DFT results

HfGe5N8 [R-3m] / PET-OMat-S+D3(BJ) (machine-learned potential) / ΔH_f: -0.32 eV/atom
TiTaNb2N4 [P3m1] / r²SCAN / ΔH_f: -1.44 eV/atom
Ta3V3C2N [P3] / SevenNet-l3i5 (machine-learned potential) / ΔH_f: -0.62 eV/atom
hexagonal BN / PET-OMAD-S (machine-learned potential) (remark: doubtful: it includes the strain energy of another functional's geometry) / ΔH_f: -1.35 eV/atom; vs experiment: formation enthalpy = -254.4 kJ/mol, or -1.318 eV/atom (hexagonal, 298 K)
NbVS3Te [P3m1] / MACE-MPA-0 (machine-learned potential) (remark: doubtful: it includes the strain energy of another functional's geometry) / ΔH_f: -0.79 eV/atom
ordered Cs0.5K0.5H [R-3m] / PBE+SOC (remark: doubtful: it includes the strain energy of another functional's geometry) / ΔH_f: -0.30 eV/atom
Co2NiSi6 [P-3m1] / PBE / ΔH_f: -0.46 eV/atom
CuZnSn2O6 [R3] / vdW-DF-C09 (remark: doubtful: it includes the strain energy of another functional's geometry) / ΔH_f: -1.41 eV/atom
Sc2ZrHfO7 [Cmc21] / TPSS (remark: doubtful: it includes the strain energy of another functional's geometry) / ΔH_f: -3.33 eV/atom
Gd3Pd20As6 [Fm-3m] / PBE+U / ΔH_f: -0.60 eV/atom
CdTiO2S [P4/mmm] / MACE-MPA-0 (machine-learned potential) / ΔH_f: -1.80 eV/atom
HfGe3O8 [Amm2] / PBEsol / ΔH_f: -2.00 eV/atom
AgGaS2 [P-6m2] / r²SCAN+D3(BJ) / ΔH_f: -0.20 eV/atom; vs experiment: AgGaS2 (I-42d): formation enthalpy = -302.8 kJ/mol (298 K, EMF)
YScO3 [P6_3/mmc] / LDA / ΔH_f: -3.92 eV/atom
rutile-type RuO2 / PBE / ΔH_f: -1.07 eV/atom; vs experiment: formation enthalpy = -72.8 kcal/mol, or -1.05 eV/atom (298 K)
Ba3ScVO6 [C2/c] / PBE+U / ΔH_f: -3.15 eV/atom
RuIr [P3m1] / MACE-MPA-0 (machine-learned potential) / ΔH_f: -0.02 eV/atom
Cs3NbAl2C3 [P-62m] / WC (remark: doubtful: it includes the strain energy of another functional's geometry) / ΔH_f: 0.48 eV/atom
PbVO3 [P4mm], spins ferromagnetic / PBE+D3(BJ) / ΔH_f: -1.91 eV/atom
Ba2H3NO6 [P-62m] / PBEsol / ΔH_f: -1.63 eV/atom
CdHg5S6 [Pm] / PBE / ΔH_f: -0.24 eV/atom
BaNbSb2 [I4/mmm] / PBEsol / ΔH_f: -0.57 eV/atom
VCd2Ge [P4/mmm] / r²SCAN (remark: doubtful) / ΔH_f: 0.16 eV/atom
Pb2NbSnO6 [P4/mmm] / r²SCAN / ΔH_f: -1.88 eV/atom
Pb3Ti2SnO9 [P4mm] / LDA (remark: doubtful: it includes the strain energy of another functional's geometry) / ΔH_f: -2.22 eV/atom
In2GaAlSbAs3 [Cm] / PBEsol / ΔH_f: -0.18 eV/atom
CoCu2Pd3In6 [P2/m] / PET-OMat-S (machine-learned potential) / ΔH_f: -0.25 eV/atom
TiMo2SiC4 [P3m1], P3m1 order with 30% unlike pairs / PBEsol / ΔH_f: 0.21 eV/atom
SbB5N6 [P3m1] / MACE-MPA-0 (machine-learned potential) / ΔH_f: -0.61 eV/atom
Pb2NbTiO6 [P4/mmm] / SevenNet-0 (machine-learned potential) / ΔH_f: -2.15 eV/atom
ordered Ge0.5Si2.5N4 [Pm] / SevenNet-0 (machine-learned potential) / ΔH_f: -0.97 eV/atom
Fe5Pt2Ni4Ag [Pmm2] / MACE-MPA-0 (machine-learned potential) / ΔH_f: -0.02 eV/atom